First-principles data

compound  space group  system  method  remark  core-level O 1s binding-energy shift (relative to the mean over O's sites in the perfect crystal) [eV]
IGZO (InGaZnO4)  P2/m  interstitial O (O_i), Ga and Zn ordered in rows, charge 0, on the O site with 1 Ga at 1.94 Å and 3 In at 2.21 to 2.23 Å, atom: O with 1 O at 1.45 Å, 1 Ga at 1.90 Å and 1 In at 2.17 Å, part of the defect  PBEsol ΔSCF on r2SCAN geometries  such values missed their lab check  1.65